Compound; Space group; System; Functional; Remark; Result
trigonal La2GeI2; P-3m1; p-type carriers; r2SCAN+SOC; The undoped crystal's own electrons and holes change the coefficient by 10 μV/K or more up to 10¹⁹ per cm³ at 600 K and up to 10²⁰ at 900 K, and the second set's often at heavier doping and lower temperature too. Those values, of which some even have their sign reversed, hang on the gap, and on giving electrons and holes the same relaxation time. r2SCAN usually makes a gap too narrow. HSE06 gives these bands a gap of 0.55 eV; "Seebeck coefficient S at T = 900 K and doping concentration 1e+18 cm⁻³ -208 μV/K; Seebeck coefficient S at T = 900 K and doping concentration 1e+19 cm⁻³ -144 μV/K; Seebeck coefficient S at T = 900 K and doping concentration 1e+20 cm⁻³ 280 μV/K; Seebeck coefficient S at T = 900 K and doping concentration 1e+21 cm⁻³ 193 μV/K"
AgRhF4; P21/c; holes; HSE06+SOC; -; "Seebeck coefficient S at T = 600 K and doping concentration 1e+18 cm⁻³ 719 μV/K; Seebeck coefficient S at T = 600 K and doping concentration 1e+19 cm⁻³ 521 μV/K; Seebeck coefficient S at T = 600 K and doping concentration 1e+20 cm⁻³ 325 μV/K; Seebeck coefficient S at T = 600 K and doping concentration 1e+21 cm⁻³ 141 μV/K"